Simulation summary

## AgGdMg [P6̄2m, #189]
SevenNet-0 (machine-learned potential) results
remark: not the ground state
Hill-averaged shear modulus G_H: 11.75 GPa
Hill Young's modulus E_H: 32.82 GPa
C11: 70.37 GPa
C12: 40.06 GPa
C13: 50.35 GPa
C33: 54.84 GPa

## Cd₃Zn₂MgS₂Se₄ [Cm, #8]
PET-OMAD-S (machine-learned potential) results
Hill-averaged shear modulus G_H: 18.70 GPa
Hill Young's modulus E_H: 50.51 GPa
maximum zone-centre phonon frequency ω_max of the modelled cell: 329.7 cm⁻¹
enthalpy of mixing ΔH_mix from the Cm end members MgZn₅S₂Se₄ and MgCd₅S₂Se₄: 0.795 meV/atom
ν (Hill average): 0.350
polycrystalline P-wave velocity: 4.068 km/s

## calcium dioxide (CaO₂) [Immm, #71]
MACE-MPA-0 (machine-learned potential) results
Hill-averaged shear modulus G_H: 42.44 GPa
Hill Young's modulus E_H: 110.9 GPa
ν (Hill average): 0.306
polycrystalline P-wave velocity: 7.075 km/s
polycrystalline transverse sound velocity: 3.738 km/s
Debye temperature (elastic): 527.3 K

## ordered Hf₁.₅Zr₀.₅Co₂Zn [C2, #5]
PET-OMat-S (machine-learned potential) results
Hill-averaged shear modulus G_H: 40.59 GPa
Hill Young's modulus E_H: 111.4 GPa
maximum zone-centre phonon frequency ω_max of the modelled cell: 256.5 cm⁻¹
enthalpy of mixing ΔH_mix from the Immm end members Hf₂Co₂Zn and Zr₂Co₂Zn: 0.852 meV/atom
ν (Hill average): 0.372
polycrystalline P-wave velocity: 4.339 km/s

## SrBa₅S₆ [C2/m, #12]
SevenNet-0 (machine-learned potential) results
Hill-averaged shear modulus G_H: 16.71 GPa
Hill Young's modulus E_H: 42.81 GPa
maximum zone-centre phonon frequency ω_max of the modelled cell: 223.6 cm⁻¹
ν (Hill average): 0.281
polycrystalline P-wave velocity: 3.655 km/s
polycrystalline transverse sound velocity: 2.017 km/s

## Au2CuAg3In8 [P1]
MACE-MPA-0 (machine-learned potential) results
Hill-averaged shear modulus G_H: 12.59 GPa
Hill Young's modulus E_H: 35.05 GPa
maximum zone-centre phonon frequency ω_max of the modelled cell: 144.6 cm⁻¹
enthalpy of mixing ΔH_mix from the C2/m end members AuAg₂In₄ and AuCu₂In₄: 7.253 meV/atom
ν (Hill average): 0.391
polycrystalline P-wave velocity: 2.826 km/s

## NiTiSrAs₂ [I4̄m2, #119]
SevenNet-0 (machine-learned potential) results
Hill-averaged shear modulus G_H: 15.18 GPa
Hill Young's modulus E_H: 41.79 GPa
C11: 83.97 GPa
C12: 56.99 GPa
C13: 43.66 GPa
C33: 63.23 GPa

## Al₅AuPtSr [Imm2, #44]
PET-OMAD-S (machine-learned potential) results
Hill-averaged shear modulus G_H: 46.43 GPa
Hill Young's modulus E_H: 117.6 GPa
ν (Hill average): 0.267
polycrystalline P-wave velocity: 4.661 km/s
polycrystalline transverse sound velocity: 2.629 km/s
Debye temperature (elastic): 326.4 K

## ordered NbW₀.₅Mo₁.₅ [Cmmm, #65]
PET-OMAD-S (machine-learned potential) results
Hill-averaged shear modulus G_H: 80.03 GPa
Hill Young's modulus E_H: 214.8 GPa
ν (Hill average): 0.342
polycrystalline P-wave velocity: 5.421 km/s
polycrystalline transverse sound velocity: 2.654 km/s
Debye temperature (elastic): 352.1 K

## AgAu₅Pd₆ [P2/m, #10]
EAM (force field) results
Hill-averaged shear modulus G_H: 38.40 GPa
Hill Young's modulus E_H: 107.3 GPa
ν (Hill average): 0.397
polycrystalline P-wave velocity: 3.846 km/s
polycrystalline transverse sound velocity: 1.591 km/s
Debye temperature (elastic): 213.6 K

## AuNbSe₂ [P6₃/mmc, #194]
PET-OMAD-S (machine-learned potential) results
Hill-averaged shear modulus G_H: 31.34 GPa
Hill Young's modulus E_H: 84.40 GPa
C11: 112.1 GPa
C12: 48.13 GPa
C13: 69.87 GPa
C33: 330.1 GPa

## AlAuTi [Cmcm, #63]
SevenNet-0 (machine-learned potential) results
Hill-averaged shear modulus G_H: 34.10 GPa
Hill Young's modulus E_H: 94.84 GPa
ν (Hill average): 0.391
polycrystalline P-wave velocity: 4.556 km/s
polycrystalline transverse sound velocity: 1.931 km/s
Debye temperature (elastic): 255.6 K